- beta-silicon nitride (P63/m, No. 176), In on the Si site (InSi), charge -1, no free-carrier scattering, 1e20 defects/cm³, averaged over directions: r2SCAN + T-matrix and Boltzmann transport (remark: this method missed its lab check on dopants that give free carriers; the defect's scattering is probably a little low; may not be converged in the phonon mesh; this method makes the pure crystal's conductivity far too high) phonon thermal conductivity at room temperature with defect-induced force-constant changes but no mass difference 99.3 W/(m·K)